KAuSe2 (P4/mbm, #127) | r2SCAN+rVV10 | mean Bader charge (K): 0.81 e | mean Bader charge (Au): 0.10 e | mean Bader charge (Se): -0.46 e
Na2TlNpBr6 (R3, #146) | r2SCAN+U | mean Bader charge (Na): 0.88 e | mean Bader charge (Tl): 0.72 e | mean Bader charge (Np): 2.00 e | mean Bader charge (Br): -0.75 e
AsP2 (C2/m) | r2SCAN+rVV10 | mean Bader charge (As): 0.10 e | mean Bader charge (P): -0.05 e
LaMg4Ni (Pmma, #51) | DFT-r2SCAN | mean Bader charge (La): 1.00 e | mean Bader charge (Mg): 0.74 e | mean Bader charge (Ni): -3.95 e
LaIn2Ge (P4/mmm) | DFT-r2SCAN | mean Bader charge (La): 1.30 e | mean Bader charge (In): -0.23 e | mean Bader charge (Ge): -0.85 e
Li2ZnRhF8 (Cmmm) | DFT-r2SCAN | mean Bader charge (Li): 0.92 e | mean Bader charge (Zn): 1.51 e | mean Bader charge (Rh): 2.02 e | mean Bader charge (F): -0.67 e
MgGa (Cmcm, #63) | DFT-r2SCAN | mean Bader charge (Mg): 1.53 e | mean Bader charge (Ga): -1.53 e
C18H28N2O9 (C2, #5) | r2SCAN+rVV10 | mean Bader charge (C): 0.20 e | mean Bader charge (H): 0.28 e | mean Bader charge (O): -1.00 e | mean Bader charge (N): -1.16 e
RhPt3 (P4/mmm) | DFT-r2SCAN | mean Bader charge (Rh): 0.26 e | mean Bader charge (Pt): -0.09 e
NaCaGeO3(OH) (P2_1, #4) | DFT-r2SCAN | mean Bader charge (Na): 0.88 e | mean Bader charge (Ca): 1.63 e | mean Bader charge (Ge): 2.41 e | mean Bader charge (O): -1.39 e | mean Bader charge (H): 0.62 e
CsIrWO6 (Imma, #74) | DFT-r2SCAN | mean Bader charge (Cs): 0.92 e | mean Bader charge (Ir): 2.17 e | mean Bader charge (W): 3.16 e | mean Bader charge (O): -1.04 e
Rb3Ce2CdS6 (C2/m) | r2SCAN+rVV10 | mean Bader charge (Rb): 0.80 e | mean Bader charge (Ce): 1.97 e | mean Bader charge (Cd): 1.02 e | mean Bader charge (S): -1.22 e
AgMnScBr6 (P-31c, #163) | r2SCAN+U+rVV10 | mean Bader charge (Ag): 0.58 e | mean Bader charge (Mn): 1.36 e | mean Bader charge (Sc): 1.92 e | mean Bader charge (Br): -0.64 e
Pr2Co2SiC (Immm) | DFT-r2SCAN | mean Bader charge (Pr): 1.49 e | mean Bader charge (Co): -0.50 e | mean Bader charge (Si): -0.52 e | mean Bader charge (C): -1.45 e
YCo6Si4 (P-6m2, #187) | DFT-r2SCAN | mean Bader charge (Y): 1.70 e | mean Bader charge (Co): -0.40 e | mean Bader charge (Si): 0.17 e
Pd8Sn2B (Immm, #71) | DFT-r2SCAN | mean Bader charge (Pd): -0.24 e | mean Bader charge (Sn): 0.81 e | mean Bader charge (B): 0.29 e
C16H16O3 (P-1, #2) | r2SCAN+rVV10 | mean Bader charge (C): 0.16 e | mean Bader charge (H): 0.06 e | mean Bader charge (O): -1.16 e
Li8ThSe6 (R-3, #148) | DFT-r2SCAN | mean Bader charge (Li): 0.89 e | mean Bader charge (Th): 2.25 e | mean Bader charge (Se): -1.56 e
Nb2Rh3In2 (R-3m, #166) | DFT-r2SCAN | mean Bader charge (Nb): 1.33 e | mean Bader charge (Rh): -1.07 e | mean Bader charge (In): 0.27 e
Ni5RuZn6 (Cmmm, #65) | DFT-r2SCAN | mean Bader charge (Ni): -0.21 e | mean Bader charge (Ru): -0.49 e | mean Bader charge (Zn): 0.25 e
Ca2Pd6Te (C2/m, #12) | DFT-r2SCAN | mean Bader charge (Ca): 1.42 e | mean Bader charge (Pd): -0.47 e | mean Bader charge (Te): 0.00 e
CsPdHg3 (Pm-3m, #221) | DFT-r2SCAN | mean Bader charge (Cs): 0.76 e | mean Bader charge (Pd): -0.26 e | mean Bader charge (Hg): -0.17 e
SrYb2SbBr3 (P4/mmm, #123) | r2SCAN+rVV10 | mean Bader charge (Sr): 1.47 e | mean Bader charge (Yb): 1.47 e | mean Bader charge (Sb): -1.90 e | mean Bader charge (Br): -0.83 e
KInMo2O8 (Pnma) | DFT-r2SCAN | mean Bader charge (K): 0.90 e | mean Bader charge (In): 2.11 e | mean Bader charge (Mo): 2.74 e | mean Bader charge (O): -1.06 e
Cu2CdB2O6 (P2_1/c, #14) | r2SCAN+U | mean Bader charge (Cu): 1.23 e | mean Bader charge (Cd): 1.38 e | mean Bader charge (B): 2.41 e | mean Bader charge (O): -1.44 e
La2Ga3Al5 (Ibam) | DFT-r2SCAN | mean Bader charge (La): 1.38 e | mean Bader charge (Ga): -1.78 e | mean Bader charge (Al): 0.52 e
Fr4Ca3Cl10 (I4/mmm) | r2SCAN+rVV10 | mean Bader charge (Fr): 0.88 e | mean Bader charge (Ca): 1.59 e | mean Bader charge (Cl): -0.83 e
Y6PSe5 (C2/m, #12) | DFT-r2SCAN | mean Bader charge (Y): 1.71 e | mean Bader charge (P): -2.34 e | mean Bader charge (Se): -1.59 e
Ba2IrSi (P-3m1, #164) | DFT-r2SCAN | mean Bader charge (Ba): 1.16 e | mean Bader charge (Ir): -2.13 e | mean Bader charge (Si): -0.18 e
SrY(BO3)2 (R-3) | DFT-r2SCAN | mean Bader charge (Sr): 1.70 e | mean Bader charge (Y): 2.33 e | mean Bader charge (B): 2.42 e | mean Bader charge (O): -1.48 e
IrPdSi (Pnma, #62) | DFT-r2SCAN | mean Bader charge (Ir): -1.39 e | mean Bader charge (Pd): -0.12 e | mean Bader charge (Si): 1.51 e
ordered SrNi2Ge0.5Si0.5 (P-3m1, #164) | DFT-r2SCAN | mean Bader charge (Sr): 1.35 e | mean Bader charge (Ni): -0.51 e | mean Bader charge (Ge): -0.42 e | mean Bader charge (Si): -0.25 e